| Compound | Symmetry | Functional | Remark | Energy of mixing from SrMg2Bi2 and SrMg2Sb2 in the I4/mmm structure [meV/atom] |
|---|---|---|---|---|
| Sr2Mg4BiSb3 | Amm2 | r²SCAN+rVV10 | doubtful: it includes the strain energy of another functional's geometry | 0.709 |